rev-vdW-DF2 predicts that AlCpCl2 adsorbed on Al/Cu-terminated η2-CuAl(001) (axes b < c < a) has a change in zero-point energy upon adsorption of -0.03 eV, a Bader charge on the adsorbate (net) of -0.44 e, an adsorption-induced work function change at a coverage of one adsorbate per 1.23 nm² of -0.12 eV and a highest harmonic vibrational frequency of the adsorbate of 3134 1/cm.
rev-vdW-DF2 gives SiH3F adsorbed on Ni/Si-terminated NiSi(010) (axes b < a < c) a change in zero-point energy upon adsorption of 0 eV, a Bader charge on the adsorbate (net) of -0.09 e, an adsorption-induced work function change at a coverage of one adsorbate per 1.16 nm² of 0.08 eV and a highest harmonic vibrational frequency of the adsorbate of 2172 1/cm.
rev-vdW-DF2 predicts that PF3 on Si-terminated Mo5Si3(110) has a change in zero-point energy upon adsorption of 0.05 eV, a Bader charge on the adsorbate (net) of -0.24 e, an adsorption-induced work function change at a coverage of one adsorbate per 1.01 nm² of 0.16 eV and a highest harmonic vibrational frequency of the adsorbate of 803 1/cm.
rev-vdW-DF2 predicts that Rh(C5H7O2)3 adsorbed on Al/Rh-terminated RhAl(110) (acac: acetylacetonate) has a change in zero-point energy upon adsorption of -0.06 eV, a Bader charge on the adsorbate (net) of -1.53 e and an adsorption-induced work function change at a coverage of one adsorbate per 1.77 nm² of -1.29 eV.
rev-vdW-DF2 predicts that Al(C2H5)2(MeCp) adsorbed on Al-terminated D023-ZrAl3(110) (remark: some starts fell apart, so it may be short-lived) has a change in zero-point energy upon adsorption of -0.03 eV, a Bader charge on the adsorbate (net) of -0.52 e, an adsorption-induced work function change at a coverage of one adsorbate per 2.45 nm² of -0.32 eV and a highest harmonic vibrational frequency of the adsorbate of 3119 1/cm.
rev-vdW-DF2 predicts that Al(C2H5)2F adsorbed on Al-terminated Ni2Al3(10-11) has a change in zero-point energy upon adsorption of -0.01 eV, a Bader charge on the adsorbate (net) of -0.42 e, an adsorption-induced work function change at a coverage of one adsorbate per 1.21 nm² of 0.25 eV and a highest harmonic vibrational frequency of the adsorbate of 2970 1/cm.
rev-vdW-DF2 gives the AlCl/Rh(100) adsorption system a change in zero-point energy upon adsorption of 0.05 eV, a Bader charge on the adsorbate (net) of 1.12 e, an adsorption-induced work function change at a coverage of one adsorbate per 1.16 nm² of 0.42 eV and a highest harmonic vibrational frequency of the adsorbate of 543 1/cm.
rev-vdW-DF2 gives AlH2(dmap) adsorbed on Al-terminated NiAl(100) (dmap: 1-dimethylamino-2-propoxide) a change in zero-point energy upon adsorption of 0.06 eV, an adsorption-induced work function change at a coverage of one adsorbate per 1.0 nm² of -1.80 eV and a highest harmonic vibrational frequency of the adsorbate of 3049 1/cm.
rev-vdW-DF2 gives the BHF2/Pt(111) adsorption system (remark: some starts fell apart, so it may be short-lived) a change in zero-point energy upon adsorption of 0.02 eV, a Bader charge on the adsorbate (net) of -0.02 e, an adsorption-induced work function change at a coverage of one adsorbate per 1.29 nm² of -0.22 eV and a highest harmonic vibrational frequency of the adsorbate of 2625 1/cm.
rev-vdW-DF2 predicts that the CH3OH/Ir(100) adsorption system has a change in zero-point energy upon adsorption of 0.05 eV, a Bader charge on the adsorbate (net) of 0.10 e, an adsorption-induced work function change at a coverage of one adsorbate per 1.19 nm² of -0.79 eV and a highest harmonic vibrational frequency of the adsorbate of 3503 1/cm.
rev-vdW-DF2 predicts that SiBr2I2 on the Mo/Si-terminated (110) surface of tetragonal MoSi2 has a change in zero-point energy upon adsorption of -0.01 eV, a Bader charge on the adsorbate (net) of -0.69 e, an adsorption-induced work function change at a coverage of one adsorbate per 1.25 nm² of 0.58 eV and a highest harmonic vibrational frequency of the adsorbate of 372 1/cm.